DFT results

URh2GaSi in P4/nmm by r2SCAN → maximum local moment m_max 2.19 μB, saturation magnetization 0.00 T, magnitude of the spin polarisation of the Fermi-level density of states 0.0 %, E(lowest non-FM order) − E(FM) -42 meV per magnetic atom
Li₂CrN₂ in P4₂/nmc by HSE06 → calculated band gap 0.00 eV
Al₃O₄F in Cc by r2SCAN → magnetization M 0.00 μB per atom
manganese(III) phosphate (MnPO₄) in I4̄ by r²SCAN+U → calculated smallest direct gap 2.43 eV
CaSi(OH)6 in R3 by r²SCAN+rVV10 → density ρ 2.50 g/cm3, energy above the convex hull of competing phases 59 meV atom⁻¹, atomisation energy per atom 4.54 eV/atom
Ag₂PtBr₆ in R3̄ by rev-vdW-DF2 → mean atomic volume 26.3 A^3/atom
Ta₃SiN in Cmcm by r2SCAN → calculated band gap 0.00 eV
Hf₂NbV₆ in I4₁/amd by PBE → density ρ 8.75 g/cm3, energy above the convex hull of competing phases 25 meV atom⁻¹, atomisation energy per atom 5.78 eV/atom, DOS at EF 2.21 per eV per atom
Tm₃TiBi₅ in P6₃/mcm by r²SCAN+rVV10 → rigidity modulus 31.4 GPa, Young modulus 81.8 GPa
Rh₂Pt in C2/m by PBEsol → density ρ 15.84 g/cm3, DOS at EF 1.52 per eV per atom
K₂SnSeS in Pnma by r2SCAN → density ρ 3.10 g/cm3, energy above the convex hull of competing phases 22 meV atom⁻¹, atomisation energy per atom 3.18 eV/atom
CsMnAs in P4/nmm by r²SCAN+rVV10 → magnetization M 0.00 μB per atom